Q: What does r²SCAN ΔSCF on r²SCAN+rVV10 geometries give for a surface Zn atom (bonded to O and 2 F, and to F of the adsorbate; 1.2 Å below the adsorbate-free surface's top heavy atom) beside intact adsorbed MoF6 on wurtzite ZnO(10-10) bearing 11.9 F per nm² after fluorination (at a coverage of 0.75/nm²) (remark: its lab check passed, but had no case like this; the surface is metastable, as it has a lower form; partly dissociated, with a bond stretched by over 18%; its calibration, in a metal, may not carry over; at best metastable, as a reacted form is lower; a bond of the surface opens)?
A: The core-level Zn 2p3/2 binding energy (from the vacuum level of the adsorbate-free surface, calibrated to one measured line) is 1028.34 eV.